DFT results

an O vacancy with 2 N in place of 2 O beside it near the interface of amorphous SiO2 on amorphous InGaZnO4, 1.3 Å into the amorphous InGaZnO4 from interface 1 / HSE06 (remark: one site in one model; a metastable level; the glass itself may hold the carrier; includes a wider rearrangement of the stack; an unsure charge correction; this method missed its lab check) / defect level (+2/+1) above EV of a-InGaZnO₄ 2.25 eV
O-vacancy defect near the interface of an amorphous Al₂O₃ film on amorphous InGaZnO₄, 1.6 Å from interface 2 in a-InGaZnO₄, coordinated by 2 In and 2 Zn / HSE06 (remark: one site in one model; one charge is only metastable; the glass itself may hold the carrier; includes a wider rearrangement of the stack; not converged with the cell's size; a lower structure may be missing; this method missed its lab check) / defect level (+2/+1) above EV of a-InGaZnO₄ 3.30 eV / trap depth below the conduction band of amorphous InGaZnO₄, +2/+1 transition -0.67 eV / defect level (+2/+1) above EV of a-Al₂O₃ 3.18 eV / trap depth below the conduction band of amorphous Al₂O₃, +2/+1 transition 2.26 eV / defect level (+2/0) above EV of a-InGaZnO₄ 2.76 eV / trap depth below the conduction band of amorphous InGaZnO₄, +2/0 transition -0.14 eV